Simulation summary

r²SCAN on HSE06 geometries gives N on O's site next to Sc on Zr's site in monoclinic ZrO2 (P21/c) (charge +1, spin 1/2, on the O site with 3 Zr at a mean 2.09 Å, about C1 symmetry, nucleus: Zr with 7 O at 2.08 to 2.28 Å, 3.14 Å from the atom with the most spin) (remark: the isotropic part lacks core polarization; in a test radical the isotropic part was over 25% off the all-electron value) a b(⁹¹Zr) (axial hf coupling, A∥ = a + 2b) of -1.77 MHz.
r²SCAN with semicore states gives an O atom (bonded to 4 Zn at 1.93 to 2.20 Å) in In-Zn-O in the amorphous phase (In:Zn at. ratio 1:5) (defect-free quenched configuration #3) (remark: such values missed their lab check; a learned potential made the glass) a ¹⁷O quadrupolar coupling constant C_Q of 4.10 MHz.
r²SCAN ΔSCF on r²SCAN+rVV10 geometries predicts that a C atom (in C12H29O4Zr; bonded to 3 H and C; one of 8 alike) of reacted Zr(OiPr)4 (turned into C12H29O4Zr (with H from the slab, on O)) on α-cristobalite SiO2(101) with 4.9 single silanols per nm² (coverage 0.61 per nm²) (remark: its lab check passed, but had no case like this; other products may be lower) has a binding energy E_b of the carbon 1s level with respect to the vacuum level of the surface without adsorbates (calibrated to one measured line) of 289.79 eV.
r²SCAN on HSE06 geometries predicts that a substitutional S impurity at the O site in rutile SnO₂ (P4₂/mnm, No. 136) (charge +1, spin 1/2, about C2v symmetry, nucleus: Sn with 6 O at 2.04 to 2.08 Å, 4.85 Å from the atom with the most spin, mean of 4 alike) (remark: this charge is never the stable one; the isotropic part lacks core polarization) has an isotropic ¹¹⁹Sn hyperfine coupling constant A_iso of 16.7 MHz and an axial component b of the tin-119 hyperfine tensor (A∥ = A_iso + 2b) of -1.31 MHz.
DD-r²SCAN gives the complex formed by a substitutional Ta impurity at the Hf site and a substitutional N impurity at the O site in monoclinic HfO₂ (O site, CN = 4 (Hf), d_avg = 2.20 Å, M = 1 μB (q = +1), 0 μB (q = 0), metastable at q = +1) (remark: one charge is never the lowest (negative U); such values missed their lab check) an emission FWHM at 0 K for electron capture in charge state +1 of 0.55 eV.
LAK on r²SCAN geometries gives an O atom (bonded to 2 In and 1 Ga; 2.55 Å from the defect) at an O vacancy holding two H (charge 0; as two H on metals; the missing O was bonded to 3 In and 1 Zn; nearest metals In at 2.1 Å, In at 2.1 Å, Zn at 2.3 Å, In at 2.5 Å and Zn at 2.9 Å) in a-InGaZnO (In:Ga:Zn = 3:1:1) (remark: such values missed their lab check; a learned potential made the glass) a ¹⁷O quadrupolar coupling constant C_Q of 4.62 MHz.
r²SCAN on PBEsol geometries predicts that random substitution of cobalt by fluorine in CoSi₂ (Fm3̄m, No. 225) (9% of Co sites, equivalent to 2.9 per 100 total lattice sites) (remark: many defects may have changed form on relaxing; not fully relaxed) has an approximate relative contribution of cobalt to the PDOS at E_F of 74 %, an approximate relative contribution of silicon to the PDOS at E_F of 25 % and an approximate relative contribution of fluorine to the PDOS at E_F of 1 %.
r²SCAN on HSE06 geometries predicts that the complex formed by a H interstitial and a substitutional Se impurity at the As site in GaAs (charge +1, spin 1/2, about C3v symmetry, nucleus: As with 4 Ga at 2.44 to 2.45 Å, 8.56 Å from the atom with the most spin, mean of 3 alike) (remark: this charge is never the stable one) has an eQV_zz/h at the ⁷⁵As nucleus of -6.54 MHz and a net spin within the atom's Voronoi cell of 0.013 electrons.
PBEsol with a finer k-mesh on r²SCAN+rVV10 geometries gives a polar Pca2_1 Hf₀.₅Zr₀.₅O₂(001) slab between the (111) faces of two gold electrodes shorted together (single-domain ordered-alloy film of 8 cation layers, abrupt interfaces, fcc-Au coherently strained to the film, cubic fluorite as the polarization reference) (remark: the same calculation in HSE06 missed its lab check; an electrode reconstructed) a p-type Schottky barrier with polarisation pointing towards the interface of 1.41 eV.
r2SCAN gives a substitutional Li impurity at the Al site in AlMo₃ (Pm3̄n, No. 223) (remark: not checked against measurements) a dissolution energy of Li with elemental bulk Li and Al as reference states of 2.17 eV.
HSE06 gives Ni on Ga's site in Ga7AlAs8 (F-43m) (an ordered alloy, on the 4a site with 4 As neighbours at a mean 2.46 Å, with the pure elements as reservoirs) (remark: a hybrid suits this metal reservoir poorly; not checked against measurements) a defect formation energy at mid-gap of 1.16 eV, a stable charge state q at midgap E_F of -1 e, a charge-state 0 formation energy (E_F at the VB maximum) of 1.63 eV, a charge-state -1 formation energy (E_F at the VB maximum) of 1.90 eV and a charge-state -2 formation energy (E_F at the VB maximum) of 3.19 eV.
r2SCAN predicts that N on O's site in rutile GeO2 (P42/mnm) (net spin 0 μB at charge +3 and 1 μB at charge +2) (remark: it has rearranged away from the named sites; one charge is never the lowest (negative U); the same atoms are lower as another defect; one vibration describes it poorly; one charge would lose its carrier to a band; such barriers missed their lab check, and real ones can be far lower) has a classical h⁺ capture barrier (CCD curve crossing, q_initial = +2) of 1.21 eV.
ωB97M(2) with measured sublimation enthalpies gives the reaction Ru(EtCp)(dmpd)(g) + 29/2 O2(g) → Ru(s) + 14 CO2(g) + 9 H2(g) + H2O(g) (dmpd: 2,4-dimethylpentadienyl) (remark: the same calculation in ωB97M-V missed its lab check) a reaction enthalpy at 298 K of -59.40 eV.
r²SCAN on rescaled RPBE geometries gives interstitial He in Co (P63/mmc) (ferromagnetic, under 1 bar of He, if no compound forms) (remark: not checked against measurements; this functional tends to overestimate metals' moments) a log10 of the helium solubility (atoms per host atom) at 100 °C of -68.6, a log10 of the helium solubility (atoms per host atom) at 400 °C of -40.5 and a log10 of the helium solubility (atoms per host atom) at 800 °C of -27.4.
RPBE on r²SCAN+rVV10 geometries predicts that a wurtzite AlN(0001) film sandwiched between two Pt(111) electrodes under short-circuit boundary conditions (8 cation planes thick, fcc Pt strained to fit the film, abrupt single-domain model, with 1/3 N added for each outermost cation at its top interface) (remark: not checked against measurements; an electrode reconstructed) has a shift in the average of the top and bottom electron barriers on switching the polarization from down to up of 0.19 eV and an areal energy difference ΔE/A (polarised up minus polarised down) of 0.10 J m⁻².
ωB97M-V//ωB97X-D3(BJ) predicts that the gas-phase dissociation Mg(SiMe3)2 → Mg(SiMe3) + SiMe3 (remark: not checked against measurements) has a bond strength (BDE, 0 K) of 2.37 eV.